formula, symmetry, functional, atomic volume [A^3/atom]
GeSc2S4, F222, r2SCAN meta-GGA, 20.6
TiMg6S8, "Fm-3m, #225", r2SCAN+rVV10, 18.3